Calculated properties

TaSn3S2Se6 (P2/m) by LDA → DOS near E_F (about ±0.4 eV) 0.264 states/eV per atom
Mo2NbW5 (P4_2/mmc, #131) by HISS → DOS near E_F (about ±0.4 eV) 0.291 states/eV per atom
Co4NbTi (F-43m, #216) by r²SCAN → DOS near E_F (about ±0.4 eV) 1.205 states/eV per atom, spin polarization near E_F 4.58 %, maximum atom-resolved spin moment 1.450 μB
ordered Hf1.5Zr0.5C (C2/m, #12) by vdW-DF → DOS near E_F (about ±0.4 eV) 0.551 states/eV per atom
BCMn4 (P4/mbm, #127) by r²SCAN → DOS near E_F (about ±0.4 eV) 1.041 states/eV per atom
ordered Ir2Si0.5Ge0.5 (Pmn2_1, #31), +1.8% shear strain between [100] and [001] by r²SCAN → DOS near E_F (about ±0.4 eV) 0.481 states/eV per atom, strain energy per atom 1.527 meV per atom, shear stress τ 1.966 GPa
Sn6S5 (C2/m), on the lattice of Pb6S5 by GGA-PBEsol → DOS near E_F (about ±0.4 eV) 0.340 states/eV per atom
As2Mo2P (Imm2, #44), Imm2 order with 30% unlike pairs by LDA → DOS near E_F (about ±0.4 eV) 0.266 states/eV per atom